First-principles data

Within DFT (PBEsol), Pb substituting for Ti (site 1 of 2) in Ti4ZnInO2 [P-6m2] (1 in 16) is found to have a density of states within about 0.4 eV of the Fermi energy of 0.644 states/eV per atom.
Within rev-vdW-DF2, Mg7TiH16 [Fm-3m] is found to have a density of states within about 0.4 eV of the Fermi energy of 0.119 states/eV per atom and a largest single-site spin moment (m_max) of 1.088 μB.
Neutral P on the Te site (P_Te) in tetragonal UPTe [No. 139] (30-atom host supercell) was studied in DFT (PBEsol), where its density of states within about 0.4 eV of the Fermi energy equals 1.938 states/eV per atom, its spin polarization around the Fermi energy equals 60.67 %, its M_tot per cell equals 14.22 μB and its largest single-site spin moment (m_max) equals 1.319 μB.
Within r2SCAN+SOC, tetragonal La₅Ag₂Sb [No. 140] is found to have a density of states within about 0.4 eV of the Fermi energy of 1.191 states/eV per atom.
Neutral Ge on the Rh site (Ge_Rh) (site 3 of 3) in orthorhombic Sr₂Rh₅Ge₄ [No. 69] (33-atom host supercell) was studied in OFR2, where its density of states within about 0.4 eV of the Fermi energy equals 0.406 states/eV per atom.
A neutral O interstitial (Oᵢ) in tetragonal Mg₁₄YSc [No. 123] (64-atom host supercell) was studied in HISS, where its density of states within about 0.4 eV of the Fermi energy equals 0.407 states/eV per atom.
Within HSE06 hybrid DFT, a substitutional In impurity at the Si site (In_Si) (site 3 of 3) in monoclinic Ti₃Ta₃Si₄ [No. 5] (site fraction 1/12) is found to have a density of states within about 0.4 eV of the Fermi energy of 0.293 states/eV per atom.
Te substituting for Ni (site 2 of 2) in La4Ni3O8 [I4/mmm] (1 in 6) was studied in HSE06 hybrid DFT, where its density of states within about 0.4 eV of the Fermi energy equals 0.053 states/eV per atom, its spin polarization around the Fermi energy equals 65.20 %, its M_tot per cell equals 4 μB and its largest single-site spin moment (m_max) equals 0.888 μB.
Within r2SCAN+rVV10, trigonal Pt₄SSe₂Te₅ [No. 156] is found to have a density of states within about 0.4 eV of the Fermi energy of 0.332 states/eV per atom.
A neutral vanadium-site vacancy (v_V) (site 3 of 3) in orthorhombic V₃Cr₃Mn₂ [No. 47] (32-atom host supercell) was studied in r2SCAN meta-GGA, where its density of states within about 0.4 eV of the Fermi energy equals 0.724 states/eV per atom.
Within DFT (PBEsol), neutral La on the Cu site (La_Cu) (4-fold site) in orthorhombic CaLa₂Cu₄Si₄ [No. 71] (33-atom host supercell) is found to have a density of states within about 0.4 eV of the Fermi energy of 0.486 states/eV per atom.
Within HSE06 hybrid DFT, a neutral Cu-site vacancy (V_Cu) in triclinic LaCu₂Zn₁₀ [No. 2] (26-atom host supercell) is found to have a density of states within about 0.4 eV of the Fermi energy of 0.311 states/eV per atom.